formula, system, functional, remark, Fermi contact coupling A_iso of ¹⁷O [MHz], ¹⁷O hyperfine tensor eigenvalue closest to zero [MHz], ¹⁷O hyperfine principal value (intermediate in magnitude) [MHz], largest-magnitude principal component of the oxygen-17 hyperfine interaction [MHz]
underdense amorphous InGaZnO4 of density 5.53 g/cm³, "O atom (neighbours Ga at 1.94 Å (which has 4 O), Ga at 1.98 Å (4 O), Zn at 2.03 Å (4 O), In at 2.32 Å (4 O); 3.52 Å from the defect) at an O vacancy holding one H (charge 0; as H on metal; the missing O was bonded to 1 In and 2 Ga; nearest metals Ga at 1.7 Å, In at 2.3 Å, Ga at 2.5 Å, Ga at 3.5 Å and Zn at 3.6 Å)", HSE06 on r2SCAN geometries, not checked against measurements; a learned potential made the glass; it may ionize in a larger cell; this form is never the stable one in HSE06, -114, -102, -102, -139